Simulation summary

formula  space group  case  functional  remark  result
Sn4AuCo2(10-11)  No. 166  t_film = 10.7 Å  SCAN+rVV10  -  calculated E_gap 0.00 eV
Ni2Pt3Co4Fe3  No. 6  Cu_Ni (13-fold site), 1/6 substitution  r²SCAN  -  a-axis length 6.454 Å; lattice parameter b 2.813 Å; lattice constant c 8.377 Å; average distance from the impurity site to the 13 nearest atoms 2.650 Å; relative change in volume per atom 0.222 %
SnV2ZrSe8  No. 5  nanosheet, 2 ML  vdW-DF-cx  -  magnetization M 0.15 μB per atom
BiSc2O2  No. 139  -  PBEsol  -  volume 16.7 A^3/atom
ScZnIn2  P4/mmm  neutral In vacancy, 32-atom cell, from the pure elements  PBEsol  doubtful  formation energy E_f 1.53 eV
Ag2BaGeS4(010)  No. 23  t_film = 10.3 Å  mTASK  -  ionisation energy 5.30 eV
Al4CuCoTi2  No. 166  -  PBEsol  -  density of states within about 0.4 eV of the Fermi energy 0.837 states/eV per atom
ZrHg3Se2Br6(001)  No. 14  t_film = 20.3 Å  r2SCAN+D3(BJ)-ATM  -  ionisation energy 6.23 eV